DFT results

1. RbNa2Bi (Fm-3m), (110) facet, thickness t = 16.9 Å: DFT-PBEsol work function φ 2.84 eV